MnSe (Fm-3m) by GGA-PBE -> DOS within ~0.2 eV of E$_F$ 0.639 states/eV per atom, average v$_F$ 5.826 10⁵ m/s, degree of spin polarisation around E$_F$ -28.80 %, maximum spin magnetic moment on a single atom 3.769 μB
W$_3$Ta (Fm-3m), (110)-oriented surface, 9.0-Å-thick slab by GGA-PBEsol (remark: doubtful) -> DOS within ~0.2 eV of E$_F$ 0.672 states/eV per atom
Sn$_4$Pt (Ccce) by r2SCAN+SOC -> DOS within ~0.2 eV of E$_F$ 0.290 states/eV per atom
Sn$_4$Cu$_3$Au (P-3m1), (10-10)-oriented surface, 11.0-Å-thick slab by GGA-PBE -> DOS within ~0.2 eV of E$_F$ 0.471 states/eV per atom
oP10-FeB$_4$, (010)-oriented surface, 5.3-Å-thick slab by r²SCAN (remark: doubtful) -> DOS within ~0.2 eV of E$_F$ 0.436 states/eV per atom
Be$_2$B, (111)-oriented slab, thickness ~11 Å, Mn replacing the outermost Be atoms by r²SCAN -> DOS within ~0.2 eV of E$_F$ 0.365 states/eV per atom, degree of spin polarisation around E$_F$ -35.34 %, maximum spin magnetic moment on a single atom 3.324 μB
CuAl (C2/m), (001)-oriented surface, 21.6-Å-thick slab by rVV10 -> DOS within ~0.2 eV of E$_F$ 0.310 states/eV per atom
ZnMg$_2$Si$_2$ (P2/c), (001)-oriented surface, 16.7-Å-thick slab by r²SCAN -> DOS within ~0.2 eV of E$_F$ 0.104 states/eV per atom